DFT results

Crystal; Case; Method; Remark; Result
gas-phase reaction Ru(mmp)3 → Ru(mmp)2 + mmp; mmp: 1-methoxy-2-methyl-2-propoxo; ωB97M-V//PBE0-D3(BJ); not checked against measurements; "bond dissociation enthalpy at 298 K 300.5 kJ/mol; reaction Gibbs free energy at 298 K and 1 bar 230 kJ/mol; reaction Gibbs free energy at 500 K and 1 bar 182 kJ/mol; reaction Gibbs free energy at 700 K and 1 bar 135 kJ/mol"
gas-phase reaction Ga(nBu)Cl2 → GaCl2 + nBu; -; PBE0-D3(BJ); not checked against measurements; "bond dissociation enthalpy at 298 K 292.9 kJ/mol; ΔS of reaction at T = 298 K and p = 1 bar 196 J/(mol K)"
the gas-phase reaction Si(iPr)4 → Si(iPr)3 + iPr; -; PBE0-D3(BJ); -; "bond dissociation enthalpy at 298 K 322.1 kJ/mol; ΔS of reaction at T = 298 K and p = 1 bar 228 J/(mol K)"
gas-phase reaction Zr(NMe2)3(iPr-amd) → Zr(NMe2)3 + iPr-amd; iPr-amd: N,N'-diisopropylacetamidinato; r2SCAN-D4//PBE0-D3(BJ); not checked against measurements; bond dissociation enthalpy at 298 K 421.6 kJ/mol
gas-phase reaction Co(CF3)(CO)4 → Co(CO)4 + CF3; -; CCSD(T)//PBE0-D3(BJ); a large T1 diagnostic; bond dissociation enthalpy at 298 K 229.2 kJ/mol
gas-phase reaction TaFCl4 → TaCl4 + F; -; ωB97M(2)//PBE0-D3(BJ); -; bond dissociation enthalpy at 298 K 515.9 kJ/mol
gas-phase reaction MoCl4(OH) → MoCl3(OH) + Cl; -; PBE0-D3(BJ); -; "bond dissociation enthalpy at 298 K 217.0 kJ/mol; ΔS of reaction at T = 298 K and p = 1 bar 142 J/(mol K)"
the gas-phase reaction Ta(NtBu)Br3 → Ta(NtBu)Br2 + Br; -; PBE0-D3(BJ); -; "bond dissociation enthalpy at 298 K 407.6 kJ/mol; ΔS of reaction at T = 298 K and p = 1 bar 150 J/(mol K)"